| crystal | space group | case | functional | remark | result |
|---|---|---|---|---|---|
| GaSb/Cd0.9375Mg0.0625S0.4375Se0.5625 on GaSb(110) | - | - | HSE06+SOC | - | E_v(GaSb) - E_v(Cd0.9375Mg0.0625S0.4375Se0.5625) 1.65 eV; theoretical E_g(GaSb) 0.593 eV; theoretical E_g(Cd0.9375Mg0.0625S0.4375Se0.5625) 1.60 eV |
| monoclinic BaBiO3 (10-1) grown on cubic InP (110) | - | - | r2SCAN+rVV10 with HSE06 band edges | - | E_v(BaBiO3) - E_v(InP) 1.21 eV; E_c(BaBiO3) - E_c(InP) 0.418 eV |
| 1L-MoSe2/1L-In2Se3-up | - | - | r2SCAN+rVV10 with HSE06 band edges | - | E_c(MoSe2) - E_c(In2Se3-up) 1.41 eV |
| C15 PrMg2 (110) contact on ferroelectric orthorhombic ZrO2 (110) | - | - | r2SCAN+rVV10 with HSE06 band edges | this method failed a lab check: a barrier's change between two metals on one substrate; 4f levels left out | E_c − E_F at the interface 1.01 eV; E_F − E_v at the interface 4.49 eV |
| I4/mmm Mn2Au(110) on Cmcm BaPd(010) | - | - | r2SCAN+rVV10 | - | work of interfacial separation 1.27 J/m²; d_min (film–substrate) 2.67 angstrom; work function of Mn2Au minus that of BaPd 2.49 eV |
| tetragonal BiOF (001) grown on antiperovskite Sr3BiN (100) | - | - | r2SCAN+rVV10 with HSE06 band edges | - | E_v(BiOF) - E_v(Sr3BiN) -3.20 eV; E_c(BiOF) - E_c(Sr3BiN) 0.278 eV |
| 1L-SnSe2/1L-Cu2WS4 | - | - | r2SCAN+rVV10 with HSE06 band edges | - | E_c(SnSe2) - E_c(Cu2WS4) -1.16 eV |
| trigonal La2O2S (01-11) grown on rhombohedral RbHoSe2 (10-14), lattice match 3 | - | - | r2SCAN+rVV10 with HSE06 band edges | 4f levels left out | E_v(La2O2S) - E_v(RbHoSe2) -1.26 eV; E_c(La2O2S) - E_c(RbHoSe2) 0.254 eV |
| 1L-MoxW1−xS2 (x = 0.75)/1L-MoSTe | - | - | r2SCAN+rVV10 with HSE06 band edges | this method failed a lab check: barrier for holes | E_v(MoSTe) - E_v(Mo0.75W0.25S2) 1.34 eV |
| P-3m1 Cs2PtC2(10-10) on Fm-3m LiBr(110), fit 2 | - | - | r2SCAN+rVV10 | - | work of interfacial separation 0.179 J/m²; d_min (film–substrate) 3.64 angstrom; dipole-induced potential shift at the interface -0.283 eV |
| film of Ti3Cu on a-ZrO2 | - | - | r2SCAN with HSE06 band edges | a learned potential made the glass; doubtful | E_F − E_v at the interface 4.10 eV |
| Fm-3m Al(111) on P-3m1 CaCd2P2(0001) | - | - | r2SCAN+rVV10 | this method failed a lab check: work of separation | work of interfacial separation 0.957 J/m² |
| cubic TiN (100) covered by cubic Mo3Ge (100) | - | - | r2SCAN+rVV10 | - | work of interfacial separation 2.50 J/m²; d_min (film–substrate) 2.05 angstrom; work function of Mo3Ge minus that of TiN 1.14 eV |
| CuIn3Sb2Te2 | P-4m2 | - | r²SCAN | - | density ρ 5.74 g/cm³; energy above the lowest-energy combination of other phases 11 meV atom⁻¹; atomization energy per atom 2.88 eV/atom |
| cubic BaO (100) grown on cubic ZnSe (100), lattice match 2 | - | - | r2SCAN+rVV10 with HSE06 band edges | - | E_v(BaO) - E_v(ZnSe) -0.884 eV; E_c(BaO) - E_c(ZnSe) 0.00107 eV |
| ErAs/GaAs (001) Schottky junction | - | - | r²SCAN | - | interfacial energy γ 0.875 J/m² |
| monolayer PdSe2 on PtTe2 | - | - | r2SCAN+rVV10 with HSE06 band edges | this method failed a lab check: a barrier's change between two contacts, against spectra | E_c − E_F at the interface 0.764 eV; E_F − E_v at the interface 1.48 eV |
| P-3m1 Ni2In3(01-11) on Fm-3m HoAs(100) | - | - | r2SCAN+rVV10 | - | work of interfacial separation 1.09 J/m²; d_min (film–substrate) 2.58 angstrom; work function of Ni2In3 minus that of HoAs 0.243 eV |
| VPd2 | Immm | (015) surface | r²SCAN | - | E_vac − E_F 4.50 eV |
| tetragonal HgI2 (001) covered by triclinic HfZrO4 (110) [baddeleyite (110)] | - | - | r2SCAN+rVV10 | - | work of interfacial separation 0.383 J/m²; d_min (film–substrate) 2.84 angstrom; dipole-induced potential shift at the interface 0.172 eV |
| P4/mmm PdHg(110) on C2/m SrBi2O4(100) | - | - | r2SCAN+rVV10 | this method failed a lab check: work of separation | work of interfacial separation 0.626 J/m² |
| Pd (001)/Nb2O5 (100) (B-type pentoxide type) | - | - | r2SCAN+rVV10 with HSE06 band edges | - | E_c − E_F at the interface 0.600 eV |
| palmierite-type Ba3V2O8 (01-12) covered by antifluorite Ir2P (110) | - | - | r2SCAN+rVV10 | - | d_min (film–substrate) 2.11 angstrom; dipole-induced potential shift at the interface 1.91 eV |
| Si1−xSnx (x = 0.125)–Si1−xGex (x = 0.65625) heterointerface on Si0.25Ge0.75(001) | - | - | HSE06+SOC | - | E_c(Si0.34375Ge0.65625) - E_c(Si0.875Sn0.125) 0.309 eV; E_v(Si0.875Sn0.125) - E_v(Si0.34375Ge0.65625) -0.192 eV; theoretical E_g(Si0.875Sn0.125) 0.768 eV; theoretical E_g(Si0.34375Ge0.65625) 0.886 eV |
| BiOI on GaTe | - | - | r2SCAN+rVV10 with HSE06 band edges | this method failed a lab check: barrier for holes | E_v(GaTe) - E_v(BiOI) 1.20 eV |
| Mg/ZnS (001) Schottky junction | - | - | r²SCAN | - | interfacial energy γ -1.87 J/m² |
| orthorhombic ZnSiN2 (010) covered by fcc Cu (100) | - | - | r2SCAN+rVV10 | this method failed a lab check: work of separation | work of interfacial separation 2.06 J/m² |
| tetragonal HfO2 (101) covered by tetragonal MnF2 (110) | - | - | r2SCAN+rVV10 | - | work of interfacial separation 1.06 J/m²; d_min (film–substrate) 2.07 angstrom; dipole-induced potential shift at the interface 0.917 eV |
| tetragonal TeO2 (100) covered by orthorhombic BaSiO3 (001) | - | - | r2SCAN+rVV10 | - | work of interfacial separation 0.741 J/m²; d_min (film–substrate) 2.14 angstrom; dipole-induced potential shift at the interface -0.486 eV |
| orthorhombic OsP2 (101) grown on cubic CsCl (100) | - | - | r2SCAN+rVV10 with HSE06 band edges | - | E_v(OsP2) - E_v(CsCl) 3.37 eV; E_c(OsP2) - E_c(CsCl) -1.84 eV |
| cubic HfW2 (110) covered by β′-TaRu (101) | - | - | r2SCAN+rVV10 | - | work of interfacial separation 5.15 J/m²; d_min (film–substrate) 2.61 angstrom; work function of TaRu minus that of HfW2 0.385 eV |
| 1L-SrFI/1L-WSe2 | - | - | r2SCAN+rVV10 with HSE06 band edges | this method failed a lab check: barrier for holes | E_v(WSe2) - E_v(SrFI) 1.97 eV |